Calculated properties

Q: What does r2SCAN meta-GGA give for RhLa<sub>2</sub>Se in P4/mmm?
A: The density is 6.956 g/cm³, the mean distance to the nearest neighbour is 3.006 Å, the lattice constant a is 4.272 Å, the lattice constant c is 6.012 Å and the mean distance from the Rh site to its 6 nearest neighbours is 3.016 Å.